Simulation summary

Crystal, Space group, System, Theory, Remark, Result
tetragonal Y2Ni4AlSi3, "P-4m2, No. 115", "neutral Al antisite on the Y site (Al_Y), 30-atom supercell, referenced to the pure elements", HSE06, doubtful: it includes the strain energy of another functional's geometry, formation energy 3.3 eV
orthorhombic MgZrN2, "Pnma, No. 62", "(1 0 0)-oriented surface, d_slab = 9.6 Å", HSE06, -, computed band-gap energy 2.8 eV
rutile-type CaCl2, -, "(1 0 1)-oriented surface, d_slab = 10.4 Å", HSE06, "doubtful: the cells may differ in a second way, such as a distortion that only some of them made, so their differences needn't come from the stated change", E_surf 0.3 J/m2
orthorhombic Nb8Ge, "Fmmm, No. 69", "neutral Nb vacancy (V_Nb) (next to 2 Ge and 12 Nb), supercell of 36 atoms, under germanium-rich conditions", r²SCAN, -, formation energy 2.1 eV